Within r2SCAN, Zn$_{4}$Au$_{3}$PdBa$_{2}$ (P-4m2, No. 115) is found to have a reflectivity at 450 nm of 60 %, a reflectivity at 550 nm of 63 %, a reflectivity at 633 nm of 64 % and a reflectivity at 650 nm of 66 %. Within r2SCAN, CuSr$_{2}$Ge$_{2}$ (C2/m, No. 12) is found to have a CIE 1976 lightness of 71, an a* coordinate in CIELAB color space of -3, a CIELAB yellow-blue coordinate b* of 3 and a chroma C* of 4.